Simulation summary

KH3F4 (R-3c) / r2SCAN / mean K on-site force constant: 43 N/m / mean H on-site force constant: 199 N/m / mean F on-site force constant: 203 N/m
BaRh(BO3)2 (R-3) / r2SCAN / mean Ba on-site force constant: 85 N/m / mean Rh on-site force constant: 574 N/m / mean B on-site force constant: 554 N/m / mean O on-site force constant: 314 N/m
Cu3Nb2O8 (P-1) / r2SCAN / mean Cu on-site force constant: 217 N/m / mean Nb on-site force constant: 586 N/m / mean O on-site force constant: 230 N/m
CaCl2·2H2O (Pbcn) / r2SCAN+rVV10 / mean Ca on-site force constant: 118 N/m / mean O on-site force constant: 568 N/m / mean H on-site force constant: 269 N/m / mean Cl on-site force constant: 54 N/m
Mg2ScNbO6 (R3) / r2SCAN / mean Mg on-site force constant: 165 N/m / mean Sc on-site force constant: 266 N/m / mean Nb on-site force constant: 498 N/m / mean O on-site force constant: 209 N/m
2H-copper gallium oxide / r2SCAN / mean Cu on-site force constant: 168 N/m / mean Ga on-site force constant: 283 N/m / mean O on-site force constant: 253 N/m
MgInAlO4 (P4122) / r2SCAN / mean Mg on-site force constant: 190 N/m / mean In on-site force constant: 315 N/m / mean Al on-site force constant: 299 N/m / mean O on-site force constant: 242 N/m
TlLu(CO3)2 (C2/c) / r2SCAN / mean Tl on-site force constant: 36 N/m / mean Lu on-site force constant: 246 N/m / mean C on-site force constant: 885 N/m / mean O on-site force constant: 391 N/m
Mn2(HPO3)F2 (Pnma) / r2SCAN+U / mean Mn on-site force constant: 147 N/m / mean H on-site force constant: 162 N/m / mean P on-site force constant: 965 N/m / mean O on-site force constant: 328 N/m / mean F on-site force constant: 90 N/m
SrCaF4 (R-3m) / r2SCAN / mean Sr on-site force constant: 153 N/m / mean Ca on-site force constant: 121 N/m / mean F on-site force constant: 82 N/m
Ba5LaO6 (C2/m) / r2SCAN / mean Ba on-site force constant: 85 N/m / mean La on-site force constant: 149 N/m / mean O on-site force constant: 59 N/m
Nb4Co4Si7 (I4/mmm) / r2SCAN / mean Nb on-site force constant: 214 N/m / mean Co on-site force constant: 224 N/m / mean Si on-site force constant: 197 N/m